Computed values

displacement of 2 H₂O from [Sn(NH₃)(H₂O)₄]²⁺(aq) by NH₃(aq) to form [Sn(NH₃)₂(H₂O)₂]²⁺(aq) by PBE0-D3(BJ)/SMD//B3LYP-D4 with 12 explicit outer waters (remark: the same calculation in ωB97M-V/SMD missed its lab check; the method's mean absolute error on like measurements is 3.3 log units) -> log stability constant (log₁₀ K) at 25 °C 3.5
bilayer model 2 of a-SiO₂ on top of a-InGaZnO₄, interstitial H (charge +1; 0.6 Å into the amorphous InGaZnO4 from the interface; nearest its centre are H at 0.0 Å, O at 1.0 Å and O at 2.1 Å) in a stack by PBEsol on HSE06 geometries (remark: atoms' shifts narrowly missed their lab check; one small model of the interface; atoms move off their sites) -> defect-induced initial-state O 1s CLS of a single atom at 1.0 Å from the centre of the defect 1.02 eV, defect-induced initial-state O 1s CLS of a single atom at 2.1 Å from the centre of the defect 0.61 eV, defect-induced initial-state O 1s CLS of a single atom at 2.4 Å from the centre of the defect 1.05 eV, defect-induced initial-state Si 2p CLS of a single atom at 2.5 Å from the centre of the defect 0.81 eV, defect-induced initial-state Ga 2p CLS of a single atom at 2.5 Å from the centre of the defect 0.60 eV, defect-induced initial-state O 1s CLS of a single atom at 2.6 Å from the centre of the defect 0.45 eV
O interstitial near the SiO₂/4H-SiC(112̄0) interface, 3.5 Å into the amorphous SiO2 from interface 1, bonded to 1 O + 1 Si at charge +1, bonded to 2 Si at charge -2 by HISS (remark: one site in one model; shallow levels aren't counted; its depth differs with its charge) -> stable charge state at the VBM of 4H-SiC 0.00 e, thermodynamically stable charge state with the Fermi level at the 4H-SiC CBM -2 e
homogeneous gas reaction in which PtH(CH₃)(CO)₂ and AlH₃ swap ligands to yield PtH₂(CO)₂ and AlH₂(CH₃) by ωB97M-V//ωB97X-D3(BJ) (remark: not checked against measurements) -> reaction enthalpy ΔHr (298 K) -55.2 kJ/mol, reaction Gibbs energy ΔrG at 100 °C and 1 bar -63.0 kJ/mol, reaction Gibbs energy ΔrG at 200 °C and 1 bar -65.2 kJ/mol, reaction Gibbs energy ΔrG at 300 °C and 1 bar -67.5 kJ/mol, reaction Gibbs energy ΔrG at 400 °C and 1 bar -69.9 kJ/mol
zinc-blende ZnS in F-43m, interstitial K by r2SCAN -> Bader charge of the K atom in charge state +1 0.66 e
monoclinic IGZO (InGaZnO₄) in P2/m, magnesium on the zinc site complexed with a zinc-site vacancy, with its cations ordered, net spin 1 μB at charge +1 and 0 μB at charge 0 by DD-r2SCAN (remark: one charge is never the lowest (negative U); such values missed their lab check) -> reorganization energy in charge state +1, from the optimized geometry of charge state 0 1.44 eV, Huang–Rhys factor S for relaxation in charge state +1 from the geometry of charge state 0 41, effective vibrational quantum ħΩ at charge +1 along the generalized coordinate Q between charge states +1 and 0 32 meV, reorganization energy in charge state 0, from the optimized geometry of charge state +1 1.66 eV, Huang–Rhys factor S for relaxation in charge state 0 from the geometry of charge state +1 45, effective vibrational quantum ħΩ at charge 0 along the generalized coordinate Q between charge states +1 and 0 34 meV
4H-SiC in P63mc, P on C's site next to Si on C's site, 4H polytype, charge +1, on the C site with 4 Si at 1.88 to 1.90 Å and the C site with 4 Si at 1.89 Å, atom: P with 4 Si at 2.13 to 2.15 Å, part of the defect by PBEsol ΔSCF on r2SCAN geometries (remark: such values missed their lab check, which had only other elements) -> P 2p BE shift referenced to the phosphorus-on-silicon defect with charge +1 -2.88 eV
the first transition state in the aqueous cleavage of the Ge-Ge bond of Ge(OH)F2-GeH3 (a cluster model of germanium) by HF, 3 further explicit waters, etchant at 1 mol/L, associative path; at this point: Ge-F forms and H transfer by ωB97M-V/SMD//B3LYP-D4 -> Ge-Ge Wiberg bond order (bond to the leaving group) 0.90, IAO atomic charge at the Ge centre 1.42 e, IAO charge on the leaving Ge 0.33 e, Wiberg bond order of the Ge–F bond being formed 0.16